Simulation summary

| Formula | Space group | System | Functional | Remark | Result |
|---|---|---|---|---|---|
| UPS(100) | #129 | 9.3 Å thick film | HISS | doubtful: this k-mesh is coarse for a metal | work function 3.51 eV |
| CaPdZn11 | #2 | neutral zinc monovacancy (V_{Zn}) (site 6 of 7), pure-element reservoirs, 26-atom supercell | r²SCAN | - | defect formation energy 0.82 eV |
| Mo4S2TeSe5 | #6 | - | LDA | doubtful: it includes the strain energy of another functional's geometry | energy of mixing from Mo2STe3 and Mo2SSe3 in the Pmn21 structure 8.508 meV/atom |
| AgInSe2 (silver indium diselenide) | #166 | (11-20) slab, 9.9 Å thick film | PET-OMat-S (machine-learned potential) | - | surface energy 0.44 J/m² |
| YB2C | #55 | sulfur-on-boron substitution (S_{B}) (next to 1 B and 2 C), 1 out of 16 | PET-OMAD-S (machine-learned potential) | - | substitution energy 2.38 eV |
| Nb4VMn5 | P4/mmm | - | GGA-PBEsol | - | elastic constant C33 460.4 GPa; elastic constant C44 66.36 GPa; Poisson's ratio (Hill average) 0.325; longitudinal speed of sound in a polycrystal 6.544 km/s; transverse speed of sound in a polycrystal 3.334 km/s; elastic Debye temperature 468.3 K |
| ordered Cd0.25Zn0.75Se | #25 | neutral zinc monovacancy (V_{Zn}) (site 1 of 2), periodic cell with 32 atoms | r²SCAN+rVV10 | doubtful: the moment doesn't fit the electron count, so bands are partly filled on this k-mesh | net spin moment of the cell 0.889 μB; largest spin moment on one atom 0.161 μB |
| Cu2Al3(11-20) | #164 | 8.2 Å thick film | HISS | doubtful | density of states within about 0.2 eV of the Fermi level 0.179 states/eV per atom |